- W2NbMo5 (C2/m, #12): DFT-r2SCAN room-temperature resistivity 5 uOhm cm
- TaNb2N3 (P63/mmc): DFT-r2SCAN room-temperature resistivity 23 uOhm cm
- PtNiCuAl3 (P4mm): DFT-PBEsol room-temperature resistivity 13 uOhm cm
- Zn3Al (Pm-3m): DFT-PBEsol room-temperature resistivity 4 uOhm cm